We ran GGA-PBE on Hf6BiSb (P-6m2) (in the Sc6BiSb lattice) (remark: doubtful: the average over energy may be far from the value at the Fermi level itself, and can even change the other way) and found that its DOS near EF (about ±0.2 eV) is 1.223 states/eV per atom.
We ran GGA-PBEsol on Hf2TiN3 (Immm) (+1.6% biaxial strain in the (001) plane) and found that its DOS near EF (about ±0.2 eV) is 0.388 states/eV per atom.
We ran LAK on NbZr2O6 (I4/mmm) (+2.4% biaxial strain in the (110) plane) and found that its DOS near EF (about ±0.2 eV) is 0.555 states/eV per atom.
We ran WC on Cu3Au5 (I4/mmm) ([110] axis strained by -2.4%, remaining dimensions unchanged) and found that its DOS near EF (about ±0.2 eV) is 0.275 states/eV per atom.
We ran GGA-PBEsol on SiSn (P3m1) ((11-20)-plane biaxial strain: +1%) and found that its DOS near EF (about ±0.2 eV) is 0.182 states/eV per atom, its energy relative to the unstrained structure is 1.734 meV/atom and its average in-plane stress (tensile positive) is 1.083 GPa.
When WHfSe2Te2 (P-6m2) (ε_[11-20] = -2%, uniaxial) is calculated with r2SCAN+D3(BJ), the DOS near EF (about ±0.2 eV) is 0.276 states/eV per atom, the energy relative to the unstrained structure is 1.786 meV/atom and the axial stress under uniaxial loading (tensile positive) is -0.575 GPa.
We ran LDA on niobium disulphide (P-3m1) ((0001)-plane biaxial strain: +1%) and found that its DOS near EF (about ±0.2 eV) is 0.584 states/eV per atom and its ⟨vF⟩ is 4.596 10⁵ m/s.
When Ba2InVO6 (P4/mmm) is calculated with GGA-PBE, the DOS near EF (about ±0.2 eV) is 0.102 states/eV per atom.
When Co3NiFe4 (Im-3m) (ε_[001] = -4.5%, uniaxial) is calculated with LDA, the DOS near EF (about ±0.2 eV) is 1.169 states/eV per atom, the electron spin polarization in an energy window around EF is -73.84 % and the max. atomic spin moment ms is 2.627 μ_B.
We ran GGA-PBEsol on TiNbN2 (P4/mmm) ((001)-plane biaxial strain: -2.4%) and found that its DOS near EF (about ±0.2 eV) is 0.430 states/eV per atom, its ⟨vF⟩ is 8.015 10⁵ m/s, its energy relative to the unstrained structure is 28.41 meV/atom and its average in-plane stress (tensile positive) is -20.34 GPa.
We ran r²SCAN on copper gallium disulfide (P3m1) and found that its DOS near EF (about ±0.2 eV) is 0.063 states/eV per atom.
We ran LAK on Sb2S2Te (I4/mmm) (remark: doubtful) and found that its DOS near EF (about ±0.2 eV) is 0.091 states/eV per atom.
We ran r²SCAN on Al4PNS3 (P-6m2) (remark: doubtful) and found that its DOS near EF (about ±0.2 eV) is 0.146 states/eV per atom.
When AuZn3 (Pm-3m) (on the lattice of AuCu3) is calculated with GGA-PBE (remark: doubtful), the DOS near EF (about ±0.2 eV) is 0.220 states/eV per atom.
We ran WC on W2NiCuAl4 (P4/mmm) (+0.8% biaxial strain in the (001) plane) and found that its DOS near EF (about ±0.2 eV) is 0.732 states/eV per atom.
We ran GGA-PBEsol on La2Al3In (Pmm2) and found that its DOS near EF (about ±0.2 eV) is 0.540 states/eV per atom, its Voigt–Reuss–Hill shear modulus is 46.42 GPa and its E_VRH is 112.5 GPa.
We ran rSCAN on Ti2ZrMoC4 (C2/m) and found that its DOS near EF (about ±0.2 eV) is 0.329 states/eV per atom.
We ran GGA-PBE on W4Ag3 (Fmm2) and found that its DOS near EF (about ±0.2 eV) is 0.606 states/eV per atom.
We ran LDA on PtNiGeSi (P21) (-2.25% uniaxial strain along [100], other dimensions held) and found that its DOS near EF (about ±0.2 eV) is 0.401 states/eV per atom, its energy relative to the unstrained structure is 5.650 meV/atom and its axial stress under uniaxial loading (tensile positive) is -5.984 GPa.
When LuAuSn (F-43m) (at 2 gigapascals) is calculated with PBE+SOC, the DOS near EF (about ±0.2 eV) is 0.089 states/eV per atom.
When Rh3Si2 (P-3m1) is calculated with GGA-PBE, the DOS near EF (about ±0.2 eV) is 0.244 states/eV per atom.
We ran LDA on Mo2CoAl (F-43m) (in the Cr2CoAl lattice) (remark: doubtful) and found that its DOS near EF (about ±0.2 eV) is 0.463 states/eV per atom.
When CoNi3Si4 (R3) (+1% biaxial strain in the (0001) plane) is calculated with LDA, the DOS near EF (about ±0.2 eV) is 0.328 states/eV per atom.
We ran GGA-PBE on PbSi5 (P3m1) (-2.4% uniaxial strain along [0001]) and found that its DOS near EF (about ±0.2 eV) is 0.131 states/eV per atom.
We ran AM05 on MoCo2B4 (Immm) ((010) plane strained biaxially by +3%, remaining dimensions unchanged) and found that its DOS near EF (about ±0.2 eV) is 0.286 states/eV per atom, its energy relative to the unstrained structure is 33.14 meV/atom and its average in-plane stress (tensile positive) is 20.87 GPa.
When hexagonal molybdenum monophosphide is calculated with LDA, the DOS near EF (about ±0.2 eV) is 0.377 states/eV per atom and the ⟨vF⟩ is 6.394 10⁵ m/s.
We ran GGA-PBEsol on Ta2NbC3 (I4/mmm) (+4.5% [100]/[001] shear strain) and found that its DOS near EF (about ±0.2 eV) is 0.278 states/eV per atom, its energy relative to the unstrained structure is 13.13 meV/atom and its shearing stress is 8.408 GPa.
We ran GGA-PBE on NdIr3B2 (P6/mmm) and found that its DOS near EF (about ±0.2 eV) is 2.019 states/eV per atom, its electron spin polarization in an energy window around EF is 92.12 % and its max. atomic spin moment ms is 3.302 μ_B.
When IrPdNi2Si4 (Pm) is calculated with revPBE, the DOS near EF (about ±0.2 eV) is 0.278 states/eV per atom.
We ran LDA on CdGe2SiTe5 (P3m1) ((0001)-plane biaxial strain: -0.8%) and found that its DOS near EF (about ±0.2 eV) is 0.582 states/eV per atom and its average in-plane stress (tensile positive) is -0.253 GPa.
When CdAl4 (R-3m) (ε_[11-20] = +2%, uniaxial) is calculated with GGA-PBEsol (remark: doubtful), the DOS near EF (about ±0.2 eV) is 0.425 states/eV per atom.
We ran LDA (VWN) on KCuH3 (Pm-3m) (in the KCrH3 lattice) (remark: doubtful) and found that its DOS near EF (about ±0.2 eV) is 0.154 states/eV per atom.